Computed values

- MgAl₂O₄ spinel, titanium substitutional on aluminum: r²SCAN with HSE06 band edges (remark: this method missed its lab check) most positive stable charge state 1 e, lowest thermodynamically stable charge state -1 e
- first transition state for In-N bond cleavage by HF with H₃O⁺ in the InN cluster model In(OH)₂(H₂O)-NHIn(OH)₂(H₂O) in water, 3 further explicit waters, etchant at 1 mol/L, its parts already together, a path on which the metal first binds the new group; at this point: In-F forms: ωB97M-V/SMD//B3LYP-D4 Wiberg bond order between the central In and the leaving N 0.50, WBI(In–F, forming) 0.13
- Mo((CH₃)₃CN)2Cl₂* → Mo(CH₃C(CH₂)(CH₃)N)((CH₃)₃CN)Cl₂* + H* over Mo(110) at 11.4 preadsorbed Si per nm², 1.75 nm² surface supercell: harmonic transition-state theory on r²SCAN+rVV10//rev-vdW-DF2 (remark: the same calculation in rev-vdW-DF2 missed its lab check on clean surfaces' barriers; the surface itself rearranges; an adsorbed state may be short-lived; may be too fast, as any rise to the separated fragments isn't counted) base-10 logarithm of the forward reaction rate constant in s⁻¹ at 200 °C -4.7, base-10 logarithm of the forward reaction rate constant in s⁻¹ at 300 °C -1.7, base-10 logarithm of the forward reaction rate constant in s⁻¹ at 400 °C 0.4
- alpha-quartz SiO2 (P3221), Zr on Si's site next to interstitial Cu, charge +2, spin 1/2, about C1 symmetry, nucleus: Cu with 4 O at 1.88 to 2.28 Å, part of the defect and with the most spin: HSE06 (remark: transition-metal guests' couplings missed their lab check; much of the isotropic part may be the PAW potential's error; the orbital term is left out, and may be large) ⁶³Cu HFC principal component of least magnitude -42.0 MHz, ⁶³Cu principal hyperfine coupling constant (intermediate in magnitude) -517 MHz, largest-magnitude principal value of the ⁶³Cu hyperfine tensor 520 MHz, ⁶³Cu Fermi contact term due to core polarisation -234 MHz
- alpha-Al2O3 (R-3c), F on O's site next to F on O's site, charge -1, spin 1/2, about C1 symmetry, nucleus: O with 3 Al at 1.82 to 1.89 Å, 2.45 Å from the atom with the most spin: PBEsol on HSE06 geometries (remark: this charge is never the stable one) a_iso(¹⁷O) -75.0 MHz, axial component of the ¹⁷O hyperfine tensor, (A∥ − A_iso)/2 -5.78 MHz, C_Q(¹⁷O) 2.87 MHz, atomic spin population (Voronoi partitioning) 0.047 electrons
- wurtzite AlN, rhenium substitutional on aluminum, total spin moment of 1 μB in the +1 charge state and 0 μB in the 0 charge state: DD-r²SCAN (remark: such values missed their lab check) vertical photoluminescence energy for electron capture at charge +1 2.16 eV, Franck-Condon photoionization energy for electron release from charge 0 3.66 eV, classical (Franck-Condon) emission energy for radiative hole capture at charge 0 2.99 eV, vertical photoionisation energy for hole release from charge state +1 4.49 eV
- adsorbate-free Ge-terminated Si(001) surface with 2×1 periodicity, neutral S atom on Si's site, surface cell area 2.36 nm²: RPBE//r²SCAN+rVV10 (remark: r2SCAN+rVV10 missed its lab check; may include the trapping of the dopant's carrier) segregation energy from layer 9 to layer 2, negative if favorable -1.52 eV, ΔE(9→3) between dimer rows, negative when favorable -0.34 eV, layer-9-to-layer-3 segregation energy, beneath-dimer-row position, negative values favour segregation -0.95 eV, segregation energy from layer 9 to layer 4 (between dimer rows), negative if favorable -0.24 eV
- amorphous Ga-Zn-O with Ga:Zn = 1:1, Zn atom (bonded to 4 O; 3.89 Å from the defect) at interstitial H (charge +1; as a hydroxyl; nearest metals Ga at 2.4 Å, Zn at 2.7 Å, Ga at 2.8 Å, Zn at 2.8 Å and Ga at 3.4 Å): LAK on r²SCAN geometries (remark: such values missed their lab check; a learned potential made the glass; the sign means little, as η is near 1) ⁶⁷Zn NQCC (C_Q) -23.1 MHz